Computed values

Crystal; System; Functional; Remark; Log10 of the net rate per site in s⁻¹, ignoring competing reactions (150 °C); Log10 of the net rate per site in s⁻¹, ignoring competing reactions (250 °C); Log10 of the net rate per site in s⁻¹, ignoring competing reactions (350 °C); Log10 of the net rate per site in s⁻¹, ignoring competing reactions (450 °C)
methylated a-SiO2 (SiOCH model) with 2.8 Si-CH3 and 1.4 OH per nm²; reaction O-H* + Hf(NO3)4 → O-Hf(NO3)3* + HNO3, 1.45 nm² supercell, gas pressure 10 Pa; transition-state theory on r2SCAN+rVV10; "this method missed its lab check on sticking probabilities; one patch of a glass that a learned potential made; other bonds change too; the product isn't quite the equation's; the saddle covers only an earlier part of the step; the slab may have a lower form"; 3.6; 2.5; 1.7; 1.1